Calculated properties

Zr2SSe2Te (P3m1) (on the lattice of Mo2SSe2Te) was studied in PBE+D3(BJ), where its N(E) within ~0.2 eV of EF equals 0.633 states/eV per atom. Within r2SCAN, FeNiB2 (Amm2) (+2.4% uniaxial strain along [010]) is found to have a N(E) within ~0.2 eV of EF of 0.263 states/eV per atom, a Fermi-surface average of vF of 4.666 10⁵ m/s, a spin polarization P close to the Fermi level of 21.22 % and a maximum spin magnetic moment on a single atom of 1.487 μB. Within r2SCAN, HgAg₂ (P6̄m2, #187) is found to have a N(E) within ~0.2 eV of EF of 0.302 states/eV per atom. Ti₄CN₃ (Cmmm, #65) (-1% (100) biaxial strain) was studied in TPSS, where its N(E) within ~0.2 eV of EF equals 0.355 states/eV per atom. Within r2SCAN, SnMnLa₂O₆ (Fm3̄m, #225) (at a pressure of 10 GPa) (remark: doubtful) is found to have a N(E) within ~0.2 eV of EF of 0.264 states/eV per atom and a spin polarization P close to the Fermi level of 41.81 %. HfW₂Si₆ (C2/m, #12) was studied in PBEsol, where its N(E) within ~0.2 eV of EF equals 0.214 states/eV per atom. GeInSbSe₄ (R3m, #160) (using the GeBiSbSe₄ cell parameters) was studied in vdW-DF-C09, where its N(E) within ~0.2 eV of EF equals 0.429 states/eV per atom. V₂S₅ (Cmmm, #65) (relaxed from Cmmm) was studied in r2SCAN, where its N(E) within ~0.2 eV of EF equals 0.410 states/eV per atom, its spin polarization P close to the Fermi level equals 64.12 % and its maximum spin magnetic moment on a single atom equals 1.134 μB. Within PBEsol, Ti₃TaSi₄ (Pmmm, #47) (+4.5% (001) biaxial strain) is found to have a N(E) within ~0.2 eV of EF of 0.624 states/eV per atom, an elastic strain energy of 26.42 meV per atom and an average in-plane stress (tensile positive) of 6.216 GPa. TaSe₂ (P6₃/mmc, #194) (-0.75% (0001) biaxial strain) was studied in PBE, where its N(E) within ~0.2 eV of EF equals 0.814 states/eV per atom. A two-dimensional crystal of MoWTe₄ was studied in PBE, where its N(E) within ~0.2 eV of EF equals 0.171 states/eV per atom. HfTiCN (P4/mmm, #123) (-2.4% (100) biaxial strain) was studied in PBE, where its N(E) within ~0.2 eV of EF equals 0.295 states/eV per atom, its Fermi-surface average of vF equals 6.652 10⁵ m/s, its elastic strain energy equals 24.86 meV per atom and its average in-plane stress (tensile positive) equals -15.16 GPa. NiAs-type TiS (+1.5% (0001) biaxial strain) was studied in PBE, where its N(E) within ~0.2 eV of EF equals 0.722 states/eV per atom, its Fermi-surface average of vF equals 2.655 10⁵ m/s, its elastic strain energy equals 4.814 meV per atom and its average in-plane stress (tensile positive) equals 3.111 GPa. Within PBE, Sn₂CuAg₅ (Pmm2, #25) (-3% (010) biaxial strain, out-of-plane dimension fixed) is found to have a N(E) within ~0.2 eV of EF of 0.268 states/eV per atom and an average in-plane stress (tensile positive) of -6.574 GPa. Ca₂KCsP₂ (Pmmm, #47) was studied in PBEsol, where its N(E) within ~0.2 eV of EF equals 0.313 states/eV per atom. Ir2PtNiSi4 (Pm) was studied in RPBE, where its N(E) within ~0.2 eV of EF equals 0.241 states/eV per atom.